| Formula | Symmetry | Functional | Fermi-level density of states [per eV per atom] |
|---|---|---|---|
| HfTiInC (hafnium titanium indium carbide) | P-6m2 | r²SCAN | 0.26 |
| GdMgCu intermetallic | P-62m | r²SCAN | 0.75 |
| Sc2CuAg3 intermetallic | P4mm | r²SCAN | 0.35 |
| Sc8Zr intermetallic | Fmm2 | r²SCAN | 0.94 |
| ErMnSn2 intermetallic | Pbam | r²SCAN | 0.56 |
| Ca2Cu2Al intermetallic | Immm | r²SCAN | 0.41 |
| Sr3Pd7Pt2 intermetallic | R-3m | r²SCAN | 0.92 |
| Y3ZnC (yttrium zinc carbide) | Pnma | r²SCAN | 0.75 |
| Ca3Ga3Si2 | Cmcm | r²SCAN | 0.31 |
| Ca2La6CoRu intermetallic | Fm-3m | r²SCAN | 1.05 |
| Ca2BiF2 (calcium bismuth fluoride) | I4/mmm | r²SCAN | 0.12 |
| BiPd6O8 | Fm-3m | r²SCAN | 0.33 |
| B3F12Mg | P6_3/m | r2SCAN+rVV10 | 0.30 |
| SrY8 intermetallic | Fmmm | r²SCAN | 1.06 |
| W2Co intermetallic | I4/mcm | r²SCAN | 0.78 |
| NiPt8Au2 intermetallic | C2/m | r²SCAN | 0.94 |
| MoPt6Zn intermetallic | P4/mmm | r²SCAN | 0.51 |
| Zr4Zn2C (zirconium zinc carbide) | Fd-3m | r²SCAN | 0.52 |
| La4Cu2Sn5 intermetallic | C2/m | r²SCAN | 0.36 |
| MgAgAu4 intermetallic | C2/m | r²SCAN | 0.26 |
| CuRhVS4 (copper rhodium vanadium sulfide) | Imma | r²SCAN | 0.42 |
| Ni2VGa intermetallic | I4/mmm | r²SCAN | 0.54 |
| Ca2NiPd3 intermetallic | R-3m | r²SCAN | 0.61 |
| ordered Hf1.5Zr1.5Co2 | Amm2 | r²SCAN | 0.90 |